DFT results

- N_O defect near the interface between amorphous HfO2 and the amorphous In2O3 beneath it, 5.5 Å into the amorphous In2O3 from interface 1: TASK (remark: one site in one model; one charge is only metastable; the glass itself may hold the carrier; includes a wider rearrangement of the stack; an unsure charge correction; the same calculation in HSE06 missed its lab check) (+5/+4) charge transition level above the VBM of amorphous In2O3 2.50 eV